Calculations on Sr2LaNbO6 (strontium lanthanum niobium oxide) (C2/m, No. 12) (lattice fixed to that of Ba2LaNbO6) with SevenNet-l3i5+D3(BJ) (machine-learned potential) yield a bulk modulus of 93 GPa. With DFT (LDA), we obtain for Zn2SnAs3 (zinc tin arsenide) (Cm, No. 8) (Cm-ordered) (remark: doubtful: it includes the strain energy of another functional's geometry) a formation energy of 0.01 eV/atom. With DFT-HSE06, we obtain for IrSi2 (iridium silicide) (Fm-3m, No. 225) a density of states within about 0.2 eV of the Fermi level of 0.281 states/eV per atom and a mean Fermi velocity of 10.27 10⁵ m/s. Calculations on V3Si (I-42m) with DFT-r2SCAN yield a density of states within about 0.4 eV of the Fermi level of 0.826 states/eV per atom. In the lab, unstrained SiO2 (phase not stated) shows a band gap of 9.0 eV (300 K). Calculations on beta-tridymite SiO2 (P63/mmc) (+2.25% shear strain between [11-20] and [0001]) with DFT-PBEsol yield a calculated band gap of 5.42 eV. With HSEsol, we obtain for rock-salt NV (Fm-3m, No. 225) (at a pressure of 4 GPa) a density of states within about 0.2 eV of the Fermi level of 0.606 states/eV per atom and a mean Fermi velocity of 6.237 10⁵ m/s. With HSE06+D3, we obtain for S5Se3Sn2Ti2 (P3m1, No. 156) (at a pressure of 2 GPa) a lattice constant a of 3.555 Å, a lattice constant c of 23.16 Å, a density of 4.783 g/cm³, a mean distance to the nearest neighbour of 2.506 Å and a mean distance from the Ti site to its 6 nearest neighbours of 2.490 Å. With DFT-PBEsol, we obtain for CoNiV2Sb4 (P-3m1) (+0.75% biaxial strain in the (0001) plane) a volume of 17.9 Å³/atom. With TASK, we obtain for TaInF3 (tantalum indium fluoride) (Pm-3m, No. 221) (remark: doubtful: a missing or small moment may come from starting with too little spin, or none) a density of states within about 0.4 eV of the Fermi level of 1.078 states/eV per atom. With MN15-L, we obtain for V5W3 intermetallic (P4/mmm, No. 123) a density of states within about 0.2 eV of the Fermi level of 1.069 states/eV per atom. Calculations on SiC2N4 (Pn-3m) (+3% biaxial strain in the (001) plane, other dimensions held) with vdW-DF2 (remark: doubtful) yield a hole mass (harmonic mean over directions) of 0.970 m_e. With optB88-vdW, we obtain for TaMn4PtC2 (Immm) a density of states within about 0.2 eV of the Fermi level of 0.995 states/eV per atom, a spin polarisation near the Fermi level of -5.26 % and a largest spin moment on one atom of 0.385 μB. Calculations on PSe2 (R-3m) with HSE06+D3(BJ) yield a volume of 19.9 Å³/atom. Calculations on CoPt6Pd5 intermetallic (Cmmm, No. 65) (lattice fixed to that of CoPt6Ni5) with DFT-r2SCAN yield a magnetic moment of 0.33 μB/atom. Calculations on PuRu2Si2 (plutonium ruthenium silicide) (Fmmm, No. 69) (+1.2% equibiaxial strain in (001)) with DFT-PBEsol (remark: not the ground state) yield a magnetic moment of 0.00 μB/atom. Calculations on MoCrSb4 (molybdenum chromium antimonide) (Cm, No. 8) (+2.4% equibiaxial strain in (001)) with DFT-r2SCAN yield a density of states within about 0.4 eV of the Fermi level of 0.432 states/eV per atom, a largest spin moment on one atom of 3.238 μB, an energy relative to the unstrained cell of 11.99 meV/atom and a mean in-plane stress, positive in tension of 3.450 GPa.